DFT results

DFT (PBEsol) gives the (010) surface of orthorhombic AuPdCs2O4 (space group #38) (7.8 Å thick layer) a calculated band-gap energy of 0.0 eV. DFT (PBEsol) predicts that a silver substitutional on bismuth (Ag_Bi) (9-fold site) in monoclinic Bi3Sr2 (space group #12) (1 out of 15) has an energy of substitution of 0.2 eV. hybrid DFT (HSE06) predicts that a zinc substitutional on indium (Zn_In) in rhombohedral Al2GaInO6 (space group #160) (1 out of 4) has a calculated largest gap near E_F of 3.588 eV, a calculated HOMO-LUMO gap of 0.000 eV, a total spin moment per cell of 1 Bohr magnetons and a largest atomic spin magnetic moment of 0.141 Bohr magnetons. PET-OMat-S (machine-learned potential) predicts that Na substituting for Ge in half-Heusler TiPtGe (space group F-43m) (1 in 8) has an energy of substitution of 3.4 eV. r2SCAN-L predicts that La substituting for Sr in SrSb2 (space group P21/m) (1 in 8) (remark: doubtful: it includes the strain energy of another functional's geometry) has an energy of substitution of -0.2 eV. WC predicts that cubic Sn2Ir (space group #225) has a N(E) within ~0.2 eV of E_F of 0.451 states/eV per atom and an average electron speed at the Fermi level of 7.433 10⁵ m/s. PET-MAD-S 1.6 (machine-learned potential) gives the (100) surface of tetragonal AuPd2Zr (space group #139) (6.0 Å thick layer) a surface energy σ of 1.9 J/m2. MS1 predicts that the (001) surface of monoclinic Mo2Nb6Ta (space group #12) (9.2 Å thick layer) has a vacuum work function of 3.6 eV. DFT (PBEsol) predicts that a zinc substitutional on gallium (Zn_Ga) in tetragonal GaAg2ScS4 (space group #82) (1 out of 5) has an energy of substitution of 1.1 eV. DFT (r2SCAN) gives Rh substituting for Cr in AlB2-type CrB2 (space group P6/mmm) (1 in 8) a N(E) within ~0.4 eV of E_F of 0.377 states/eV per atom, a spin polarisation near the Fermi level of 41.01 %, a total spin moment per cell of 14.5 Bohr magnetons and a largest atomic spin magnetic moment of 2.170 Bohr magnetons. hybrid DFT (HSE06) gives Fr2AsCl5 (space group I4mm) a unit-cell edge length a of 7.967 Å and a c-axis lattice parameter of 9.654 Å. rev-vdW-DF2 predicts that a molybdenum substitutional on gallium (Mo_Ga) in 2H β-GaSe (1 out of 16) (remark: doubtful) has an energy of substitution of 3.1 eV.